First-principles data

BrF₂N₃Sr₆ (P3̄m1) by r2SCAN meta-GGA → nearest neighbours (Sr–N) 2.59 Å, nearest neighbours (Sr–F) 2.77 Å, nearest neighbours (Sr–Br) 3.24 Å
F₄SnZn (P1̄) by r2SCAN meta-GGA → nearest neighbours (Zn–F) 1.99 Å, nearest neighbours (Sn–F) 2.10 Å
Be₄Cl₁₂Na₃Rb (R32) by r2SCAN+rVV10 → nearest neighbours (Be–Cl) 1.92 Å, nearest neighbours (Na–Cl) 2.71 Å, nearest neighbours (Rb–Cl) 3.28 Å
B₂ClO₄Yb (P1̄) by r2SCAN meta-GGA → nearest neighbours (B–O) 1.33 Å, nearest neighbours (Yb–O) 2.21 Å, nearest neighbours (Yb–Cl) 2.68 Å
F₁₀NbSb (P1̄) by r2SCAN+rVV10 → nearest neighbours (Nb–F) 1.81 Å, nearest neighbours (Sb–F) 1.86 Å
La₂PtRhZn₄ (Amm2) by r2SCAN meta-GGA → nearest neighbours (Rh–Zn) 2.61 Å, nearest neighbours (Pt–Zn) 2.66 Å, nearest neighbours (La–Rh) 2.68 Å, nearest neighbours (La–Pt) 2.81 Å
β-Cu₃Fe₄O₂₄V₆ by r2SCAN+U → nearest neighbours (V–O) 1.64 Å, nearest neighbours (Fe–O) 1.87 Å, nearest neighbours (Cu–O) 1.91 Å
Ni₂PtW (I4̄m2) by r2SCAN meta-GGA → nearest neighbours (Ni–Pt) 2.58 Å, nearest neighbours (W–Ni) 2.58 Å
Y3Pt8Ag (R3m) by r2SCAN meta-GGA → nearest neighbours (Pt–Pt) 2.66 Å, nearest neighbours (Y–Pt) 3.00 Å, nearest neighbours (Pt–Ag) 3.07 Å
InPd₄Sc₃ (P4/mmm) by r2SCAN meta-GGA → nearest neighbours (Sc–Pd) 2.81 Å, nearest neighbours (Pd–In) 2.87 Å
EuPRbSe₄ (P2₁/m) by r2SCAN+rVV10 → nearest neighbours (P–Se) 2.20 Å, nearest neighbours (Eu–Se) 3.07 Å, nearest neighbours (Rb–Se) 3.50 Å
CuInZrTeSe2 (Cmcm) by r2SCAN+rVV10 → nearest neighbours (Cu–Se) 2.41 Å, nearest neighbours (Cu–Te) 2.59 Å, nearest neighbours (Zr–Se) 2.73 Å, nearest neighbours (In–Se) 3.18 Å
LaP5 (P21/m) by r2SCAN meta-GGA → nearest neighbours (P–P) 2.16 Å, nearest neighbours (La–P) 3.08 Å
InSiTi₆ (P6̄m2) by r2SCAN meta-GGA → nearest neighbours (Ti–Ti) 2.78 Å, nearest neighbours (Ti–Si) 2.83 Å, nearest neighbours (Ti–In) 2.86 Å
S₂Y₃Zn (Immm) by r2SCAN meta-GGA → nearest neighbours (Y–S) 2.76 Å, nearest neighbours (Y–Zn) 2.82 Å
Ca3Sn13 (Amm2) by r2SCAN meta-GGA → nearest neighbours (Sn–Sn) 3.01 Å, nearest neighbours (Ca–Sn) 3.35 Å